Mo2S3Se, sheet by HSEsol (remark: doubtful) => electron affinity (EA) 4.36 eV
ordered TiSnS3.5Se0.5 in P3m1, no. 156, +1.6% [1-100] uniaxial strain, lateral dimensions fixed by PBE+D3(BJ) (remark: doubtful: the cells may differ in a second way, such as a distortion that only some of them made, so their differences needn't come from the stated change) => average nearest-neighbor distance 2.505 Å, shortest Ti nearest-neighbour distance 2.413 Å, distance from Ti to its farthest first-shell neighbor 2.603 Å
ordered Pt2Ge0.5Si0.5 in C2/m, no. 12 by DFT (PBEsol) => formation energy per atom -0.57 eV/atom
ordered Na0.25Rb0.75H in Pmmm, no. 47, under uniaxial strain of -0.5% in the [010] direction by CHGNet 0.3.0 (machine-learned potential) => cell volume per atom 23.4 Å3/atom
AlBAs2, sheet by PBE+D3(BJ) => electron affinity (EA) 3.60 eV
Mo3Zr2N5 in R-3m, no. 166 by WC => DOS within ~0.2 eV of EF 0.510 states/eV per atom
Mg2SnGeO6 in R3, -1% uniaxial strain along [11-20] by DFT (PBE) => average strain perpendicular to the loading direction 0.282 %
β-HgS in F-43m by DFT (PBEsol) => longitudinal acoustic velocity (polycrystalline average) 3.293 km s⁻¹, aggregate shear-wave velocity VS 1.443 km s⁻¹, ΘD (elastic) 164.9 K; vs measured: HgS (cinnabar, P3121): longitudinal speed of sound = 2.4 km/s, transverse speed of sound = 1.27 km/s; HgS (phase not stated): Debye temperature = 152 K (calorimetric, extrapolated to 0 K)